DFT results

| Crystal | Symmetry | System | Method | Remark | Result |
|---|---|---|---|---|---|
| MgZn6S3Te4 | Cm | I substituting for Te (site 3 of 4), 1 in 12 | MACE-MPA-0 (machine-learned potential) | - | substitution energy 0.03 eV |
| HfV<sub>3</sub>C<sub>4</sub> | R-3m | - | r2SCAN | - | density of states within about 0.2 eV of the Fermi level 0.473 states/eV per atom |
| Y<sub>3</sub>Cu<sub>4</sub>Si<sub>2</sub> | C2/m | - | GAM | - | density of states within about 0.4 eV of the Fermi level 0.562 states/eV per atom |
| BaScAuS3 | P21/m | (010) surface, 3.9 Å film | LDA | - | theoretical band gap 2.50 eV |
| Cs<sub>2</sub>SrMgBr<sub>6</sub> | Fm-3m | - | MACE-MPA-0+D3(BJ) (machine-learned potential) | - | bulk modulus 23 GPa |
| (001) Hf<sub>4</sub>VC<sub>5</sub> surface | I4/mmm | 11.2 Å slab | PBEsol | - | work function 4.00 eV |
| AgAlGeSe<sub>4</sub> | I-4 | As<sub>Se</sub>, 1 of 20 replaced | PBEsol | - | theoretical gap between filled and empty levels 0.057 eV |
| Zr<sub>4</sub>BN<sub>3</sub> | Pm-3m | neutral Va<sub>N</sub>, supercell size: 32 atoms, reference: pure elements | PET-OMat-S (machine-learned potential) | - | formation energy 3.52 eV |
| HfZr2S3Te3 | P1 | sheet, 2 layers | rVV10 | - | theoretical band gap 0.00 eV |
| Ni<sub>5</sub>PdGe<sub>3</sub> | Amm2 | - | optB86b-vdW | doubtful: it includes the strain energy of another functional's geometry | energy of mixing from Pd2Ge and Ni2Ge in the P-62m structure 36.80 meV/atom |
| CsZnAs | P6<sub>3</sub>/mmc | - | LDA | - | theoretical gap between filled and empty levels 0.121 eV |
| (110) MgCo<sub>5</sub>Ga<sub>4</sub> surface | P4/mmm | 4.1 Å slab | r2SCAN | doubtful | surface energy 1.19 J/m2 |
| In3Al3As2Sb4 | Cm | - | LDA | doubtful: it includes the strain energy of another functional's geometry | formation energy -0.16 eV/atom |
| MnGa2O4 | C2/m | (110) surface, 14.3 Å film | HSE06 | not the ground state | electron affinity 3.44 eV |
| Ba<sub>2</sub>Lu<sub>2</sub>O<sub>5</sub> | Ima2 | neutral Li<sub>i</sub>, supercell size: 36 atoms, reference: pure elements | PBEsol | doubtful | formation energy 1.03 eV |
| ScAg<sub>2</sub>In | Fm-3m | - | r2SCAN | doubtful | density of states within about 0.4 eV of the Fermi level 0.431 states/eV per atom |
| MoSTe | Pmmn | free-standing 2D crystal, 1L | sX-LDA | - | ionization potential 5.55 eV |
| Au6CuAgSn6 | R3 | - | LDA | - | density of states within about 0.4 eV of the Fermi level 0.357 states/eV per atom |
| (11-20) LaAu<sub>2</sub>ZnAl<sub>2</sub> surface | P-3m1 | 4.4 Å slab | HSE06 | doubtful: it includes the strain energy of another functional's geometry | surface energy 1.07 J/m2 |
| Sr<sub>3</sub>NbTi<sub>2</sub>O<sub>9</sub> | P-3m1 | S<sub>O</sub> (next to 2 Ti), 1 of 27 replaced | HISS | - | density of states within about 0.4 eV of the Fermi level 0.167 states/eV per atom |
| titanium trialuminide | I4/mmm | In<sub>Al</sub> (site 3 of 5), 4.17% In doping | PBEsol | - | density of states within about 0.4 eV of the Fermi level 0.394 states/eV per atom |
| TiCuB | Cmcm | - | r2SCAN | - | formation energy -0.64 eV/atom |
| Ti7MoC4 | R3m | neutral Ti interstitial, 24-atom cell | LDA | - | density of states within about 0.4 eV of the Fermi level 0.634 states/eV per atom |
| WMo2Co2 | I4mm | - | PET-OMat-S (machine-learned potential) | - | volume 13.8 Å³/atom |
| Ta<sub>3</sub>Mo<sub>3</sub>Si<sub>8</sub> | Amm2 | - | LDA | doubtful: it includes the strain energy of another functional's geometry | energy of mixing from Mo3Si4 and Ta3Si4 in the I4/mmm structure -0.015 meV/atom |
| Au5Cu | - | (010) film, about 8 Å thick ({11-20} on the underlying hexagonal axes) | HISS | - | density of states within about 0.2 eV of the Fermi level 0.267 states/eV per atom |
| diyttrium carbide | - | thin film exposing the (10-11) face, ≈9 Å thick, Y → Sc substitution at the outermost Y sites | HSE06 | - | density of states within about 0.2 eV of the Fermi level 0.569 states/eV per atom |
| Zr6Al2P | P-62m | (10-10) surface, 6.5 Å film | LDA | - | work function 3.91 eV |
| (110) MgVRu<sub>2</sub> surface | P4/mmm | 6.3 Å slab | HSE06 | doubtful: it includes the strain energy of another functional's geometry | surface energy 2.55 J/m2 |
| Ti<sub>3</sub>Ru | Fm-3m | - | PET-OMat-S (machine-learned potential) | - | volume 15.6 Å³/atom |
| TaMoN | P4/nmm | (110) surface, 8.7 Å film | r2SCAN | - | surface energy 2.57 J/m2 |
| Sr2IrPtSn4 | Amm2 | - | BLYP | - | density of states within about 0.4 eV of the Fermi level 0.458 states/eV per atom |